Q: What does r2SCAN+rVV10 give for kermesite (Sb2OS2) (P-1)?
A: The electron occupation of the 3p subshell per sulfur atom is 4.6 and the VBM-referenced center of mass of the occupied S 3p partial DOS is -2.38 eV.

Task: estimate the r2SCAN meta-GGA result for BaBiF6 (R-3m).
Answer: electron occupation of the 5p subshell per barium atom 6.0, VBM-referenced center of mass of the occupied Ba 5p partial DOS -10.66 eV, electron occupation of the 6s subshell per bismuth atom 1.5, VBM-referenced center of mass of the occupied Bi 6s partial DOS -8.14 eV, electron occupation of the 6p subshell per bismuth atom 0.9 and VBM-referenced center of mass of the occupied Bi 6p partial DOS -5.04 eV